DFT results

With DFT (r2SCAN), we obtain for tetragonal Sr<sub>2</sub>LaAg<sub>2</sub> in P4/mbm an imaginary part of the interband dielectric function at 3 eV of 5.5 and an imaginary part of the interband dielectric function at 5 eV of 3.2.

With DFT (r2SCAN), we obtain for WRh2Pt in I4/mmm an E<sub>form</sub> of -0.2 eV per atom.